Computed values

At the r²SCAN + Landauer transport level, the bcc W(110) / D022 Al3Nb(112) junction (listed from the bottom up, matched at 12:3 surface cells, strained by up to 1%, close-packed rows parallel) (remark: this method missed its lab check on sharp joins of pure metals; an idealized interface; sensitive to the cell, as the crystal has few channels) shows a specific resistance of 11.6 fΩ m², a mean electron reflection probability (incident from the lower W) of 93.0 %, a mean electron reflection probability (incident from the upper Al3Nb) of 41.8 % and a Landauer conductance per area of 0.05789 ×10¹⁵ S/m².
At the ωB97M-V//ωB97X-D3(BJ) level, the gas-phase ion-pair formation e⁻ + SiH2(OMe2) → SiH(OMe2)⁺ + H⁻ + e⁻ (remark: not checked against measurements) shows a thermochemical threshold energy at 0 K of 8.36 eV.
According to RPBE, O dopant in an interstitial position at the Σ5 [001](310) symmetric tilt grain boundary in RhAl of CsCl type (areal solute density 1/0.84 nm⁻²) (remark: not checked against measurements) has a Rice-Wang change in the work of separation per solute atom (negative if embrittling) (solute left where the cleavage finds it) of -0.64 eV.
According to r2SCAN, an O atom (bonded to 3 Ga; to 1 In and 2 Ga without the defect; 3.70 Å from the defect) at an O vacancy holding one H (charge -1; as H on metal; the missing O was bonded to 3 In and 1 Ga; nearest metals Ga at 1.5 Å, Zn at 1.9 Å, Ga at 2.2 Å, Zn at 3.2 Å and Ga at 3.3 Å) in amorphous InGaZnO4 (a-InGaZnO4) (remark: not checked against measurements; a learned potential made the glass; metals trap two of the electrons, and in HSE06 such forms are almost never as stable as charge +1; without the cell's charged background, about 0.2 eV higher per unit of positive charge; with the core hole its sign may differ) has an initial-state O 1s binding-energy shift (relative to its element's mean in the defect-free film) of -0.15 eV and an initial-state O 1s binding-energy shift (relative to the same atom without the defect) of -0.40 eV.
At the r2SCAN level, polar orthorhombic (Pca21) HfO2 with La on 12.5% of the cation sites, Ti on 6.25% of the cation sites and compensating vacancies on 3.12% of the O sites (stress-free, one quasi-random Hf26La4Ti2O62 cell, single domain, axis 1 the long one and 3 along the polarization as counted from fluorite) (remark: not checked against measurements; the polar phase is strongly distorted) shows an elastic constant C11 of 238 GPa, an elastic constant C22 of 347 GPa, an elastic constant C33 of 332 GPa, an elastic constant C23 of 130 GPa, an elastic constant C13 of 71 GPa and an elastic constant C12 of 115 GPa.
According to harmonic transition-state theory on r²SCAN+rVV10//rev-vdW-DF2, C2H5* → CH3* + CH2* on the Si-terminated ZrSi2(021) surface (c < a < b) (remark: the same calculation in rev-vdW-DF2 missed its lab check on barriers) has a log10 of the forward rate constant in s⁻¹ (200 °C) of -11.8, a log10 of the forward rate constant in s⁻¹ (300 °C) of -7.4, a log10 of the forward rate constant in s⁻¹ (400 °C) of -4.3 and a log10 of the backward rate constant in s⁻¹ (300 °C, per site at unit coverages) of -10.4.
At the B3LYP-D4/C-PCM level, the second transition state in the aqueous cleavage of the Si-N bond of Si(NHSiH3)(OH)2-NHSiH3 (a cluster model of silicon nitride) by HF with H3O⁺ (3 further explicit waters, etchant at 1 mol/L, its parts already together, associative path; at this point: H transfer) shows a Si-N distance (bond to the leaving group) of 1.808 Å and a magnitude of the imaginary frequency of 976 cm-1.
At the HSE06 (partly with r²SCAN force constants) + T-matrix and Boltzmann transport level, substitutional Sb on the Al site in zinc-blende aluminum phosphide (space group F-43m, No. 216) (neutral charge state, defect density 1×10²⁰ cm⁻³) (remark: the same calculation in r2SCAN missed its lab check; from a small supercell, whose images affect the defect strongly; rough, as an atom is too loosely held to be harmonic; the force constants are rough) shows a lattice thermal conductivity at 300 K (free paths limited by boundaries to 20 nm) of 9.79 W/(m K), a lattice thermal conductivity at 300 K (free paths limited by boundaries to 100 nm) of 16.7 W/(m K) and a lattice thermal conductivity at 300 K (free paths limited by boundaries to 1000 nm) of 21.6 W/(m K).
At the transition-state theory on ωB97M-V//r²SCAN+rVV10 level, the reaction O-[C3H9Si]* + MoCp2H2 → O-MoH(C5H5)2* + [C3H9Si]H (MoCp2H2 = bis(cyclopentadienyl)dihydridomolybdenum) at a full inhibitor layer of (dimethylamino)trimethylsilane (bound by SiMe3(NMe2) + H* → SiC3H9* + C2H7N; 2.7 per nm²), less one molecule per cell, on amorphous Al2O3 with 7.2 OH/nm² (10 Pa gas pressure, 1.11 nm² cell) (remark: not checked against measurements; from a constrained structure, not a true saddle; one patch of a glass that a learned potential made; the slab has a lower form; with estimated vibrations) shows a log10 of the net rate per site in s⁻¹, ignoring competing reactions (150 °C) of -32.3, a log10 of the net rate per site in s⁻¹, ignoring competing reactions (250 °C) of -26.3 and a log10 of the net rate per site in s⁻¹, ignoring competing reactions (350 °C) of -22.2.
According to DD-r²SCAN, interstitial H in beta-Si3N4 (space group P63/m) (net spin 1 μB at charge 0 and 0 μB at charge -1, in a metastable form at charge 0) (remark: one charge is never the lowest (negative U)) has a mass-weighted displacement ΔQ between the charge states (0/-1) of 1.66 amu^½ Å and a largest displacement of an atom between the charge states (0/-1) of 0.30 Å.
According to transition-state theory on HSE06-D3(BJ)//r²SCAN+rVV10, the reaction O-H* + MoO2Cl2 → O-MoO2Cl* + HCl at a full inhibitor layer of acetylacetone (enol) (bound by Hacac + OH* → C5H7O2* + H2O; 3.3 per nm²), less one molecule per cell, on amorphous HfO2 with 6.7 OH/nm² (10 Pa gas pressure, 1.19 nm² cell) (remark: not checked against measurements; from a constrained structure, not a true saddle; one patch of a glass that a learned potential made; the products lie above the transition state; with estimated vibrations) has a Arrhenius activation energy of the reaction from the adsorbed state (400 °C) of 0.34 eV, a log10 of the rate constant of the reaction from the adsorbed state in s⁻¹ (400 °C) of 10.6 and a log10 of the reaction probability per collision (400 °C) of 0.0.
According to r²SCAN on r²SCAN+rVV10 geometries, a C atom (in C4H11NSi; bonded to 2 H and N) of the adsorbed product of the step O-SiMe2(NMe2)* + H → O-SiMe2(NMeCH2)* + H2 (earlier: SiMe2(NMe2)2 binds at O-H and loses NMe2 as HNMe2) on α-cristobalite SiO2(101) surface with 4.9 single silanol groups per nm² (adsorbed at an areal density of 0.61/nm²) (remark: the product may have lower forms) has a Bader charge of C (ground state) of 0.28 e, a Bader charge of C (with the core hole, counting its charge) of -0.65 e, a local spin moment of C (ground state) of 0.40 μB, a local spin moment of C (with the core hole) of 0.30 μB and an adsorbate's gain of Bader electrons with the core hole (which overstates the charge transfer) of 0.11.
According to HSE06 on r²SCAN geometries, an O atom (bonded to 1 Ga and 3 Zn; 2.83 Å from the defect) at interstitial H (charge -1; as H on metal; nearest metals Zn at 1.7 Å, Zn at 1.8 Å, Zn at 2.6 Å, Zn at 3.3 Å and Zn at 3.3 Å) in amorphous oxide of Ga and Zn in the atomic ratio 1:5 (remark: such values missed their lab check; a learned potential made the glass; usually not the lowest form at this charge) has a quadrupole coupling C_Q of ¹⁷O of 3.00 MHz.
According to r²SCAN+rVV10//rev-vdW-DF2, the reaction CH3CHCH* → CH2CHCH* + H* on Si-terminated IrSi(011) (axes b < a < c) (remark: not checked against measurements) has a reaction energy (each species adsorbed separately) of -0.34 eV.
At the HSE06 + one-dimensional multiphonon theory level, substitutional B on the Si site in 4H-silicon carbide (space group P63mc, No. 186) (at the h site of Si, total magnetic moment 1 μ_B for q = 0 and 0 μ_B for q = -1) (remark: the carrier changes its orbital on the way; from an extrapolated curve; near or past the s-wave limit, so it only shows fast capture; such values missed their lab check badly, and real capture can be far faster) shows a direct multiphonon capture cross-section at 300 K (hole capture at charge -1) of 8.4e-13 cm², a direct multiphonon capture cross-section at 150 K (hole capture at charge -1) of 1.6e-12 cm², a direct multiphonon capture cross-section at 450 K (hole capture at charge -1) of 6.3e-13 cm², a direct multiphonon capture coefficient at 300 K (hole capture at charge -1) of 7.7e-06 cm³/s and an activation energy of the capture cross-section near 300 K (hole capture at charge -1) of -0.02 eV.
According to LAK on r²SCAN geometries, an In atom (bonded to 5 O at 2.09 to 2.16 Å) in amorphous oxide of In and Zn in the atomic ratio 1:1 (pristine structure from quench run 3) (remark: such values missed their lab check, which had only other elements; a learned potential made the glass) has a quadrupole coupling C_Q of ¹¹⁵In of 285 MHz.
At the r²SCAN+rVV10 level, a single Ru adatom on Ge-substituted Cu(100) (Ge in 1/4 of the top layer) (remark: the adatom is metastable, as it's lower once it enters or rearranges the surface; functionals disagree on its spin; the added element's arrangement is assumed) shows an energy change on exchange with a surface atom of -1.475 eV.
At the RPBE ΔSCF on r²SCAN+rVV10 geometries level, an In atom (in CH3In; bonded to C, and to 3 Ru of the surface) of reacted InMe3 (split into CH3In (on Ru) and 2 × CH3 (on Ru)) on O-precovered Ru(0001) (0.25 ML, hcp sites, 2×2) (adsorbed at an areal density of 0.99/nm²) (remark: not checked against measurements; other products may be lower) shows a core-level In 3d5/2 binding-energy shift (relative to In bonded to 3 C in gaseous InMe3, after adding the adsorbate-free surface's work function) of -1.35 eV.
At the r²SCAN molecular dynamics level, the S knock-on in molybdenum disulfide (2H phase, PKA bonded to 3 Mo atoms, 150-atom cell at 0 K, r2SCAN+rVV10 lattice constants, PKA launched ~3° off [000-1] and 128° from the vector to a bonded neighbour, aimed 0.2 Å wide of the Mo atom 4.7 Å in front) shows a greatest kinetic energy of any other atom (after a recoil of 6.91 eV) of 0.9 eV, a greatest kinetic energy of any other atom (after a recoil of 7.57 eV) of 1.0 eV, a greatest kinetic energy of any other atom (after a recoil of 8.29 eV) of 0.4 eV, a greatest kinetic energy of any other atom (after a recoil of 9.95 eV) of 0.8 eV, a greatest kinetic energy of any other atom (after a recoil of 11.9 eV) of 1.1 eV and a greatest kinetic energy of any other atom (after a recoil of 14.3 eV) of 2.6 eV.
At the ωB97M-V/C-PCM//B3LYP-D4 level, Si cluster model Si(SiH3)(OH)2-H undergoing Si-H oxidation by H2O2 in water (3 additional explicit water molecules, 1 M etchant, stepwise oxidation) (remark: this method missed its lab check; in ωB97M-V/SMD it lies below a neighboring minimum, so is no barrier from that side) shows a Gibbs energy of the first transition state relative to the separated reactants (Si-O forms and H transfer, 25 °C) of 68.9 kJ/mol.
At the ωB97M-V/SMD//B3LYP-D4 level, the aqueous cleavage of the Si-H bond of Si(AsH2)(SiH3)(OH)-H (a cluster model of silicon with arsenic) by F⁻ (explicit solvation by 3 further H2O, 1 mol dm⁻³ etchant, by an associative mechanism) (remark: this method missed its lab check) shows a gas-phase electronic part of the Gibbs energy barrier at 25 °C of -41.9 kJ/mol, a continuum solvation part of the Gibbs energy barrier at 25 °C of 65.6 kJ/mol, a zero-point part of the Gibbs energy barrier at 25 °C of 0.8 kJ/mol, a thermal enthalpy part of the Gibbs energy barrier at 25 °C of -4.8 kJ/mol and an entropic (-TΔS) part of the Gibbs energy barrier at 25 °C of 65.9 kJ/mol.
According to HSE06, N at an interstitial site in alpha-germanium telluride (space group R3m, No. 160) (remark: a charge may not be stable; a lower state may be missing; spin-orbit coupling matters here, and is left out; this method missed its lab check) has a transition level above valence band (-1/-3) of 0.44 eV and a transition level below conduction band (-1/-3) of 0.28 eV.
At the LDA level, polar orthorhombic Hf0.5Zr0.5O2 (space group 29) with cation-site Ca at 3.12% and compensating O vacancies on 1.56% of the O sublattice ((111) epitaxial film, 0% biaxial strain, alloy modeled by one Zr16Hf15CaO63 SQS) (remark: not checked against measurements) shows a lattice constant a of 5.197 Å, a lattice constant b of 5.007 Å and a lattice constant c of 5.034 Å.
At the r²SCAN+rVV10 level, a surface Si atom (bonded to 2 Si, and to 2 F of the adsorbate; 1.1 Å above the adsorbate-free surface's top heavy atom) beside reacted SF4 (split into F2S (on Si) and 2 × F (on Si)) on (2×1)-reconstructed Si(100) surface with each dimer atom capped by one H (adsorbed at an areal density of 0.85/nm²) (remark: other products may be lower) shows a bond length Si-Si of 2.43 Å and a bond length Si-F (to the adsorbate) of 1.61 Å.